## La2PdSi3 (P6/mmm, #191)
r²SCAN results
intensity reflection coefficient at 450 nm: 45 %
intensity reflection coefficient at 550 nm: 46 %
intensity reflection coefficient at 633 nm: 48 %
intensity reflection coefficient at 650 nm: 48 %

## K3Ac(PO4)2 (P2_1/m, #11)
r²SCAN results
avg. Bader charge (K): 0.87 e
avg. Bader charge (Ac): 2.40 e
avg. Bader charge (P): 3.85 e
avg. Bader charge (O): -1.59 e